Computed values

## orthorhombic Ba<sub>2</sub>Ti<sub>2</sub>O<sub>5</sub> in Pmmm
DFT (PBEsol) results
remark: doubtful
degree of spin polarisation around E<sub>F</sub>: 16.96 %

## trigonal Ni<sub>7</sub>SnAl<sub>4</sub> in P-3m1
OFR2 results
average DOS within approximately ±0.4 eV of the Fermi level: 0.550 states/eV per atom

## rhombohedral Fe<sub>5</sub>Co<sub>2</sub>Pd in R3m
DFT (r2SCAN) results
formation energy per atom: 0.0 eV atom⁻¹

## Cd6S2SeTe3 in Cm
DFT (r2SCAN) results
theoretical smallest direct gap: 0.821 eV

## monoclinic Ta<sub>2</sub>Co<sub>7</sub> in C2/m
HSEsol results
average DOS within approximately ±0.2 eV of the Fermi level: 0.406 states/eV per atom
degree of spin polarisation around E<sub>F</sub>: -1.63 %
highest spin moment of any atom: 1.979 Bohr magnetons

## Sc3Se2S in Immm
DFT (r2SCAN) results
theoretical band gap: 0.0 eV

## monoclinic Pd<sub>6</sub>PbSb in Cm
DFT (PBEsol) results
formation energy per atom: -0.3 eV atom⁻¹

## MoNi7 in Fm-3m
MS-PBEl results
average DOS within approximately ±0.2 eV of the Fermi level: 1.078 states/eV per atom
degree of spin polarisation around E<sub>F</sub>: -34.01 %
highest spin moment of any atom: 0.942 Bohr magnetons

## trigonal CrMoCN in P3m1, +2% biaxial strain in the (0001) plane
DFT (PBEsol) results
strain component in the direction normal to (0001): -0.905 %

## cubic NbMo in Pm-3m, -3% uniaxial strain along [110]
PET-OMAD-S (machine-learned potential) results
minimum optical phonon frequency ω<sub>min</sub> at the Γ point (imaginary modes negative): 246.3 cm⁻¹

## hexagonal TiZnCu in P6/mmm
PET-OMAD-S (machine-learned potential) results
stiffness matrix element C44: 40.49 GPa
Poisson's ratio (Hill): 0.291
longitudinal wave velocity of the polycrystalline aggregate: 5.267 km s⁻¹
polycrystalline transverse sound velocity: 2.860 km s⁻¹
θ<sub>D</sub> from elastic constants: 398.6 K

## LiScZr2O6 in R3
hybrid DFT (HSE06) results
theoretical smallest direct gap: 6.140 eV

## monoclinic Ag<sub>7</sub>Cu in C2/m
DFT-LDA results
remark: doubtful: it includes the strain energy of another functional's geometry
formation energy per atom: 0.1 eV atom⁻¹

## CoPd2Ni9 in P4/mmm
DFT (PBEsol) results
average DOS within approximately ±0.4 eV of the Fermi level: 1.417 states/eV per atom
degree of spin polarisation around E<sub>F</sub>: -65.61 %
highest spin moment of any atom: 1.782 Bohr magnetons

## trigonal MoSeTe in P3m1, on the lattice of MnSeTe
hybrid DFT (HSE06) results
average DOS within approximately ±0.2 eV of the Fermi level: 0.208 states/eV per atom
mean Fermi velocity ⟨v<sub>F</sub>⟩: 2.455 10⁵ m/s

## rhombohedral Ti<sub>2</sub>Co<sub>3</sub>Zn in R-3m
BEEF-vdW results
formation energy per atom: -0.2 eV atom⁻¹

## rhombohedral Mo<sub>5</sub>Al<sub>2</sub> in R-3m, on the lattice of Fe5Al2
DFT (PBEsol) results
theoretical band gap: 0.0 eV

## triclinic Ag<sub>2</sub>CuAsO<sub>4</sub> in P1
B1WC results
theoretical smallest direct gap: 1.701 eV

## FeSnPb in Ima2
DFT (PBEsol) results
formation energy per atom: 0.2 eV atom⁻¹

## Ag4CuAuNb2Te8 in I-4m2, pressurized to 1.5 GPa
hybrid DFT (HSE06) results
theoretical smallest direct gap: 1.819 eV

## C8H7BrO2 in P-1, at 8 GPa
DSH results
theoretical smallest direct gap: 3.898 eV

## monoclinic C<sub>6</sub>Cl<sub>2</sub>N<sub>4</sub>S<sub>2</sub> in P2<sub>1</sub>/c, at 6 GPa
revM06 results
theoretical band gap: 2.8 eV

## orthorhombic VMoB<sub>3</sub> in Cmcm
DFT (r2SCAN) results
density ρ: 6.767 g/cm³
mean nearest-neighbor separation: 1.978 Å

## CrAlF6 in P4/mmm, spins up-up-down
DFT (r2SCAN) results
theoretical band gap: 2.8 eV